Calculated properties

LDA run on Mn2Fe3Ge3 (#166) (remark: doubtful: it includes the strain energy of another functional's geometry) finished: E_mix (ref. Mn5Ge3 and Fe5Ge3, both Im-3m) = -45.20 meV per atom
PBEsol run on Pd3Au3Cu2 (#71) finished: D(E) averaged from about 0.2 eV below to about 0.2 eV above EF = 0.360 states/eV per atom, VRH shear modulus G = 55.73 GPa, Hill Young's modulus EH = 152.0 GPa, polycrystalline Poisson's ratio ν (Hill average) = 0.363, polycrystalline longitudinal elastic wave velocity vl = 4.200 km/s, isotropic aggregate VS = 1.946 km/s
PBEsol run on La3YNi8 (Cm), neutral La vacancy (next to 1 La, 12 Ni and 3 Y), 36-atom cell finished: D(E) averaged from about 0.4 eV below to about 0.4 eV above EF = 0.691 states/eV per atom
r²SCAN run on Zr2TiAu (#123) finished: unit-cell parameter a = 3.148 angstrom, cell parameter along the c axis = 8.085 angstrom, mass density = 8.854 g/cc, average nearest-neighbor distance = 3.001 angstrom, shortest nearest-neighbor distance = 2.995 angstrom
MACE-MPA-0 (machine-learned potential) run on Sc4AgCu (#123), point defect Au_Cu, substitution level 1/4 finished: ΔE_sub = -1.0 eV
PBEsol run on petedunnite (CaZnSi2O6) (C2/c), Sb substituting for Si, 1 in 8 finished: calculated energy gap between occupied and unoccupied states = 0.254 eV
PBEsol run on K6ZnCdH10 (#121) finished: cell volume per atom = 18 Å3/atom
PET-OMat-S (machine-learned potential) run on Ti4InC2P (#187) finished: ΔEf = -0.9 eV atom⁻¹
r²SCAN run on LiCl (P42/mnm), (101) surface, 10.1 Å film finished: ionization potential = 7.7 eV
HSE06 run on CdAl4P4S (#8) finished: calculated electronic band gap = 2.5 eV
HSE06 run on Cu3AsS4 (#215) finished: D(E) averaged from about 0.4 eV below to about 0.4 eV above EF = 0.148 states/eV per atom
PBEsol run on Ba2CoSi2O7 (#15), point defect F_O (site 2 of 4), substitution level 1/28 finished: calculated energy gap between occupied and unoccupied states = 0.026 eV